Computed values

1. orthorhombic BiSbTe (Pnma): DFT (PBEsol) (remark: without LO-TO splitting) highest phonon wavenumber at q = 0 (without LO–TO splitting) 161 1/cm
2. cubic SnRhZrLi (F-43m): hybrid DFT (HSE06) (remark: without LO-TO splitting) highest phonon wavenumber at q = 0 (without LO–TO splitting) 396 1/cm
3. rhombohedral BiInCdTe (R3m): SevenNet-0+D3(BJ) (machine-learned potential) (remark: without LO-TO splitting) highest phonon wavenumber at q = 0 (without LO–TO splitting) 149 1/cm
4. tetragonal AgYHfMg (P4mm): DFT (PBEsol) (remark: without LO-TO splitting) highest phonon wavenumber at q = 0 (without LO–TO splitting) 204 1/cm
5. tetragonal PtCo2Fe9 (P4/mmm): DFT (r2SCAN) (remark: without LO-TO splitting) highest phonon wavenumber at q = 0 (without LO–TO splitting) 305 1/cm
6. monoclinic Mo3Ti4 (Cm): EAM (force field) (remark: without LO-TO splitting) highest phonon wavenumber at q = 0 (without LO–TO splitting) 310 1/cm
7. rhombohedral InAlAu2O4 (R-3m): PET-OMat-S (machine-learned potential) (remark: without LO-TO splitting) highest phonon wavenumber at q = 0 (without LO–TO splitting) 660 1/cm
8. tetragonal FeLiSe2 (I-42d): MACE-MPA-0 (machine-learned potential) (remark: not the ground state; without LO-TO splitting) highest phonon wavenumber at q = 0 (without LO–TO splitting) 288 1/cm
9. ScPd6Te (P4/mmm): DFT (PBEsol) (remark: without LO-TO splitting) highest phonon wavenumber at q = 0 (without LO–TO splitting) 225 1/cm
10. orthorhombic NiCoRuV (Pmmm): PET-OMat-S (machine-learned potential) (remark: without LO-TO splitting) highest phonon wavenumber at q = 0 (without LO–TO splitting) 255 1/cm
11. rhombohedral Ir2Sc4Cd (R-3m): MACE-MPA-0 (machine-learned potential) (remark: without LO-TO splitting) highest phonon wavenumber at q = 0 (without LO–TO splitting) 236 1/cm
12. trigonal Cr3Ta3C2N4 (P3m1): MACE-MPA-0 (machine-learned potential) (remark: without LO-TO splitting) highest phonon wavenumber at q = 0 (without LO–TO splitting) 612 1/cm
13. orthorhombic Pt2Co4TaTi (Pmm2): EAM (force field) (remark: without LO-TO splitting) highest phonon wavenumber at q = 0 (without LO–TO splitting) 297 1/cm
14. rhombohedral AgCo3Rh (R3m): MACE-MPA-0 (machine-learned potential) (remark: without LO-TO splitting) highest phonon wavenumber at q = 0 (without LO–TO splitting) 224 1/cm
15. triclinic C27H20OS2 (P-1): rVV10 (remark: without LO-TO splitting) highest phonon wavenumber at q = 0 (without LO–TO splitting) 3142 1/cm
16. monoclinic InSc5N6 (P2/m): PET-MAD-S 1.6 (machine-learned potential) (remark: without LO-TO splitting) highest phonon wavenumber at q = 0 (without LO–TO splitting) 655 1/cm
17. tetragonal PtFe2Mo (I-4m2): SevenNet-l3i5 (machine-learned potential) (remark: without LO-TO splitting) highest phonon wavenumber at q = 0 (without LO–TO splitting) 209 1/cm
18. rock-salt thallous chloride (Fm-3m), +2% equibiaxial strain in (110), other strain components zero: PET-OMat-S (machine-learned potential) (remark: without LO-TO splitting) highest phonon wavenumber at q = 0 (without LO–TO splitting) 51 1/cm [observed: unstrained TlCl (Pm-3m): zone-centre TO phonon 63 cm⁻¹ (infrared reflectivity oscillator fit)]
19. monoclinic SnMg3Ge5P6 (Cm): PET-OMat-S (machine-learned potential) (remark: without LO-TO splitting) highest phonon wavenumber at q = 0 (without LO–TO splitting) 316 1/cm
20. orthorhombic Al2Rh3Ru3 (Pmmm): hybrid DFT (HSE06) (remark: without LO-TO splitting) highest phonon wavenumber at q = 0 (without LO–TO splitting) 295 1/cm
21. rhombohedral VAuF6 (R-3): PET-MAD-S 1.6+D3(BJ) (machine-learned potential) (remark: without LO-TO splitting) highest phonon wavenumber at q = 0 (without LO–TO splitting) 622 1/cm
22. orthorhombic Mo13Nb3 (Amm2): MACE-MPA-0 (machine-learned potential) (remark: without LO-TO splitting) highest phonon wavenumber at q = 0 (without LO–TO splitting) 256 1/cm
23. orthorhombic NiCo3Nb4 (Amm2): PET-OMat-S (machine-learned potential) (remark: without LO-TO splitting) highest phonon wavenumber at q = 0 (without LO–TO splitting) 238 1/cm
24. naphthalene (C10H8), at a pressure of 1.5 GPa: rVV10 (remark: without LO-TO splitting) highest phonon wavenumber at q = 0 (without LO–TO splitting) 3131 1/cm
25. rhombohedral La2S2Se (R-3m): rev-vdW-DF2 (remark: without LO-TO splitting) highest phonon wavenumber at q = 0 (without LO–TO splitting) 235 1/cm
26. trigonal Bi2LaCu2Ag (P-3m1): MACE-MPA-0 (machine-learned potential) (remark: without LO-TO splitting) highest phonon wavenumber at q = 0 (without LO–TO splitting) 137 1/cm
27. Ni5PdIn9 (P31m): PET-OMat-S (machine-learned potential) (remark: without LO-TO splitting) highest phonon wavenumber at q = 0 (without LO–TO splitting) 221 1/cm
28. tetragonal Ga4Cu3NiCa2 (P-4m2): MACE-MPA-0 (machine-learned potential) (remark: without LO-TO splitting) highest phonon wavenumber at q = 0 (without LO–TO splitting) 203 1/cm
29. monoclinic Si5Se5S (Cm): PET-OMAD-S (machine-learned potential) (remark: without LO-TO splitting) highest phonon wavenumber at q = 0 (without LO–TO splitting) 348 1/cm
30. rhombohedral In7NSb6 (R3m): PET-OMat-S (machine-learned potential) (remark: without LO-TO splitting) highest phonon wavenumber at q = 0 (without LO–TO splitting) 467 1/cm
31. hexagonal xenon (P6_3/mmc), at a pressure of 4.5 GPa: DFT (LDA) (remark: without LO-TO splitting) highest phonon wavenumber at q = 0 (without LO–TO splitting) 106 1/cm
32. monoclinic IrNi2Mn3Si6 (C2/m): SevenNet-0 (machine-learned potential) (remark: without LO-TO splitting) highest phonon wavenumber at q = 0 (without LO–TO splitting) 314 1/cm